With r²SCAN, we obtain for LaAl3O6 in C2/c a phonon cutoff frequency of 1016 cm⁻¹ and an ω_LO,max at Γ of 1016 cm⁻¹.
Calculations on K2ThF6 in P-62m with r²SCAN yield a total (electronic + ionic) dielectric constant of 8.0.
Calculations on AgZn2AlSe4 in I-42m with r²SCAN yield a percent a-axis strain at 1% volumetric strain of 0.33 and a % change in c per 1% change in cell volume of 0.34.
With r²SCAN, we obtain for Gd7O12 in R-3 (at T = 600 K) (remark: metallic, and in good metals electrons carry most of the heat; the lattice part leaves out scattering by electrons, so may be too high) a κ_L,a of 1.8 W/m-K, a lattice contribution to the b-axis thermal conductivity of 1.8 W/m-K and a κ_L,c of 1.9 W/m-K.